Crystal	Space group	Theory	Elastic tensor component C33 [GPa]	Elastic tensor component C44 [GPa]	Polycrystalline Poisson's ratio ν (Hill average)	Longitudinal wave velocity of the polycrystalline aggregate [km/s]	S-wave velocity of the polycrystalline material [km/s]	Debye temperature from elastic constants [K]
ScNiGa5 intermetallic	No. 123	HSE06	187.9	35.61	0.280	4.910	2.714	356.4
SnGeO4	No. 119	HSE06	260.2	66.22	0.327	6.874	3.486	509.1
RuPt4Zn intermetallic	No. 123	PBEsol	351.6	115.6	0.323	4.721	2.413	331.1
VIr4Pd3 intermetallic	No. 139	r2SCAN	401.1	156.2	0.289	5.277	2.876	394.1